monoclinic Ba3 Bi1 P1 (P2$_1$/c, #14) by r²SCAN + spin-orbit coupling -> r2SCAN gap with the coupling 0.78 eV
spinel Sn$_3$N$_4$ by DFT-r2SCAN -> field gradient Vzz (N) 3.98 ×10²¹ V/m², field gradient's asymmetry (N) 0.00, quadrupole coupling size (N) 1.97 MHz, highest NQR line (N) 1.48 MHz
monoclinic P1 Se2 Sn6 Te3 (C2/m, #12) by r²SCAN+rVV10 -> interband ε2 (3 eV) 18, interband ε2 (5 eV) 3.7
La2Mg4RuPd (Amm2) by DFT-r2SCAN -> energy of formation -0.36 eV per atom
orthorhombic Pd2 Y3 Zn9 (Immm, #71) by DFT-r2SCAN -> interband ε2 (3 eV) 7.3, interband ε2 (5 eV) 7.3
trigonal Mg1 S14 Si2 Y6 (P3, #143) by DFT-r2SCAN -> bulk over shear modulus 1.96, longitudinal sound speed 5.74 km/s, transverse sound speed 3.17 km/s, mean sound speed 3.53 km/s, Debye temperature 382 K, minimum lattice thermal conductivity 0.89 W/(m K)
TiMnSn (P63/mmc) by DFT-r2SCAN -> volume 17.6 Å³ per atom
Pd4AuIn3 (P4/mmm) by DFT-r2SCAN -> width of hyperbolic range 0.00 eV, mean interband ε2 from 800 to 2500 nm 19
trigonal Cd1 O6 Pt1 Pu1 (P$\bar{3}$1c, #163) by DFT-r2SCAN -> electrons per atom (filled shells, Cd 4d) 9.9, band centre from the valence band top (filled shells, Cd 4d) -6.97 eV, electrons per atom (filled shells, Pt 5d) 7.5, band centre from the valence band top (filled shells, Pt 5d) -4.28 eV, electrons per atom (filled shells, Pu 6d) 1.5, band centre from the valence band top (filled shells, Pu 6d) -4.54 eV
Sr2Ag12Al5 (R-3m) by DFT-r2SCAN -> nearest neighbours (Al–Al) 2.66 Å, nearest neighbours (Ag–Al) 2.68 Å, nearest neighbours (Sr–Ag) 3.36 Å
Fr3RhF7 (P4/mbm) by DFT-r2SCAN -> electrons per atom (filled shells, Rh 4d) 6.6, band centre from the valence band top (filled shells, Rh 4d) -3.28 eV, electrons per atom (filled shells, F 2p) 5.6, band centre from the valence band top (filled shells, F 2p) -3.14 eV
monoclinic C$_{16}$H$_{16}$N$_2$O$_2$Pd (P2$_1$/c, #14) by r²SCAN+rVV10 shifted to the HSE06 gap -> refractive index at 589 nm (nearly perpendicular to the ab plane) 1.73, refractive index at 589 nm (along b) 1.98, refractive index at 589 nm (at 7° from a) 2.48